DFT results

compound  space group  system  functional  remark  result
Sr4ScNbO8  C2/m  -0.5% uniaxial strain along [010]  PET-OMAD-S (machine-learned potential)  -  energy relative to the unstrained cell 0.282 meV/atom; uniaxial stress, positive in tension -1.221 GPa
C  -  sheet, +1% biaxial strain in its plane  AIREBO (force field)  -  energy relative to the unstrained cell 6.668 meV/atom; mean in-plane stress, positive in tension 4.099 N/m
BaPbZr2O6  Pmm2  +2.25% shear strain between [001] and [100]  MACE-MPA-0 (machine-learned potential)  -  energy relative to the unstrained cell 1.245 meV/atom; shear stress 1.162 GPa
W2MoSi6  C222  +0.8% biaxial strain in the (100) plane  MACE-MPA-0 (machine-learned potential)  -  energy relative to the unstrained cell 3.380 meV/atom; mean in-plane stress, positive in tension 4.966 GPa
HfSnS4  P-3m1  -0.8% uniaxial strain along [11-20]  PET-OMAD-S+D3(BJ) (machine-learned potential)  -  energy relative to the unstrained cell 0.511 meV/atom; uniaxial stress, positive in tension -1.007 GPa
Al3As2Sb  Cm  +2% biaxial strain in the (001) plane  r2SCAN  -  energy relative to the unstrained cell 7.516 meV/atom; mean in-plane stress, positive in tension 2.371 GPa
Sr3TiRu2O9  Cmmm  +2.25% uniaxial strain along [100], other dimensions held  SevenNet-0 (machine-learned potential)  -  energy relative to the unstrained cell 4.693 meV/atom; uniaxial stress, positive in tension 5.223 GPa
ordered Ge1.5Si1.5N4  P-6  +0.75% biaxial strain in the (0001) plane  PBE  -  energy relative to the unstrained cell 1.738 meV/atom; mean in-plane stress, positive in tension 3.361 GPa
alpha-NaVO3  -  +0.5% biaxial strain in the (100) plane  PBEsol  -  energy relative to the unstrained cell 0.040 meV/atom; mean in-plane stress, positive in tension 0.280 GPa
L12 TiPt3  Pm-3m  -1.2% biaxial strain in the (001) plane  MEAM (force field)  -  energy relative to the unstrained cell 3.911 meV/atom; mean in-plane stress, positive in tension -3.504 GPa
MnSe  R-3m  +2% biaxial strain in the (0001) plane, other dimensions held  PBEsol+U  doubtful: it includes the strain energy of another functional's geometry  energy relative to the unstrained cell -0.547 meV/atom
Ti3Mo3Co7  R3m  +1.5% biaxial strain in the (11-20) plane  EAM (force field)  -  energy relative to the unstrained cell 5.229 meV/atom; mean in-plane stress, positive in tension 3.993 GPa
ordered Ga0.25In0.75N  P3m1  +5.4% shear strain between [11-20] and [0001]  GFN1-xTB (tight binding)  -  energy relative to the unstrained cell 3.918 meV/atom; shear stress 1.440 GPa
Cd2As3I  C2/c  +1.5% biaxial strain in the (001) plane  PET-OMat-S (machine-learned potential)  -  energy relative to the unstrained cell 2.709 meV/atom; mean in-plane stress, positive in tension 1.014 GPa
ordered In0.5Ga0.5P0.5As0.5  P3m1  +1.8% shear strain between [1-100] and [11-20]  PET-OMAD-S (machine-learned potential)  -  energy relative to the unstrained cell 0.704 meV/atom; shear stress 0.515 GPa
LaYN2  C2/m  +1.5% shear strain between [010] and [001]  PBE  -  energy relative to the unstrained cell 1.007 meV/atom; shear stress 1.281 GPa